DFT results

Q: What does ωB97M-V//ωB97X-D3(BJ) give for gaseous AlMe(NHtBu) (name: (tert-butylamido)(methyl)aluminium) (remark: not checked against measurements)?
A: The IE_v is 6.86 eV, the adiabatic ionization energy (AIE) is 5.68 eV, the EA (vertical) is 0.68 eV, the adiabatic electron affinity (EA_a) is 1.06 eV and the vertical photodetachment energy of the anion is 1.30 eV.

Q: What does B2GP-PLYP-D3(BJ)//ωB97X-D3(BJ) give for gaseous Mo(CO)5(PF3) (name: pentacarbonyl(trifluorophosphine)molybdenum) (remark: not checked against measurements)?
A: The IE_v is 8.86 eV, the adiabatic ionization energy (AIE) is 8.56 eV, the EA (vertical) is 0.02 eV, the adiabatic electron affinity (EA_a) is 0.60 eV and the vertical photodetachment energy of the anion is 1.77 eV.

Task: estimate the CCSD(T)//ωB97X-D3(BJ) result for gaseous n-C4H10 (name: butane).
Answer: IE_v 11.58 eV and adiabatic ionization energy (AIE) 10.32 eV

Q: What does B2GP-PLYP-D3(BJ)//ωB97X-D3(BJ) give for gaseous Zr(NEtMe)2 (name: bis(ethylmethylamido)zirconium) (remark: not checked against measurements; a ground state's spin is unsure)?
A: The IE_v is 5.49 eV and the adiabatic ionisation energy to the rearranged cation is 4.94 eV.

Q: What does r2SCAN-D4//ωB97X-D3(BJ) give for gaseous SnCl3I (name: trichloroiodotin) (remark: not checked against measurements)?
A: The IE_v is 10.15 eV, the adiabatic ionization energy (AIE) is 9.81 eV and the adiabatic electron affinity (EA_a) is 2.77 eV.

Q: What does ωB97M-V//ωB97X-D3(BJ) give for gaseous AlMe(CF3) (name: methyl(trifluoromethyl)aluminium) (remark: not checked against measurements)?
A: The IE_v is 7.99 eV, the adiabatic ionisation energy to the rearranged cation is 5.71 eV, the EA (vertical) is 1.35 eV, the adiabatic electron affinity (EA_a) is 1.78 eV and the vertical photodetachment energy of the anion is 2.08 eV.

Q: What does PBE0-D3(BJ)//ωB97X-D3(BJ) give for gaseous ZrCl2Br (name: bromodichlorozirconium)?
A: The IE_v is 7.98 eV.

Q: What does PBE0-D3(BJ)//ωB97X-D3(BJ) give for gaseous NEt (name: ethylnitrene) (remark: not checked against measurements)?
A: The IE_v is 10.60 eV, the adiabatic ionisation energy to the rearranged cation is 6.89 eV, the EA (vertical) is 0.02 eV and the vertical photodetachment energy of the anion is 0.18 eV.

Task: estimate the B2GP-PLYP-D3(BJ)//ωB97X-D3(BJ) result for gaseous CoOI2 (name: diiodooxocobalt) (remark: not checked against measurements; the double hybrid and the other functionals disagree; a ground state's spin is unsure; spin-contaminated; an electronic state is unsure).
Answer: IE_v 10.00 eV

Task: estimate the B2GP-PLYP-D3(BJ)//ωB97X-D3(BJ) result for gaseous Si(OH) (name: hydroxosilicon) (remark: not checked against measurements).
Answer: IE_v 6.97 eV, adiabatic ionization energy (AIE) 6.59 eV, EA (vertical) 0.23 eV, adiabatic electron affinity (EA_a) 0.34 eV and vertical photodetachment energy of the anion 0.45 eV

Q: What does PBE0-D3(BJ)//ωB97X-D3(BJ) give for gaseous NiCl2(cod) (name: dichloro(1,5-cyclooctadiene)nickel) (remark: not checked against measurements)?
A: The IE_v is 8.90 eV, the adiabatic ionisation energy to the rearranged cation is 8.25 eV, the EA (vertical) is 1.78 eV and the adiabatic electron affinity (EA_a) is 2.19 eV.

Q: What does r2SCAN-D4//ωB97X-D3(BJ) give for gaseous GaCl(NEtMe) (name: chloro(ethylmethylamido)gallium) (remark: not checked against measurements)?
A: The IE_v is 8.26 eV, the EA (vertical) is 1.50 eV, the adiabatic electron affinity (EA_a) is 2.24 eV and the vertical photodetachment energy of the anion is 2.80 eV.